Computed values

With SevenNet-l3i5 (machine-learned potential), we obtain for Co₂PtNiSi₄ (space group Pm) (uniaxial strain ε = +2.4% along [010]) a mean atomic volume of 13 Å³/atom.

With PBE, we obtain for IrIn2 (space group Fddd) (+0.8% biaxial strain in the (010) plane) a density of electronic states g(E) within roughly 0.4 eV on either side of the Fermi level of 0.552 states/eV per atom, an E_strained − E_unstrained of 1.383 meV per atom and a direction-averaged in-plane stress σ_ip (positive for tension) of 1.395 GPa.

Calculations on Al₂NP (space group R3m) with PBE yield a lowest Γ-point phonon frequency excluding acoustic modes (imaginary reported as negative) of 152.0 cm^-1.

Calculations on ZrReSi (space group P-62m) with PBEsol yield a mean atomic volume of 16 Å³/atom.

With rev-vdW-DF2, we obtain for MoNbN₂ (space group P4/mmm) (at the lattice parameters of ZrNbN₂) a calculated energy gap of 0.0 eV.

With PBEsol, we obtain for ScCu₂ (space group I4/mmm) (P = 5 GPa) (remark: without LO-TO splitting) a highest optical phonon frequency at Γ of 283 cm^-1.

Calculations on PtNi₃Ge₂Si₂ (space group Pm) with PBEsol (remark: doubtful: it includes the strain energy of another functional's geometry) yield a formation energy per atom of -0.5 eV per atom.

Calculations on HfZrTi₂Si₂Ge₂ (space group Pm) (-1% isotropic strain within the (100) plane) with PBEsol yield a density of electronic states g(E) within roughly 0.4 eV on either side of the Fermi level of 0.377 states/eV per atom.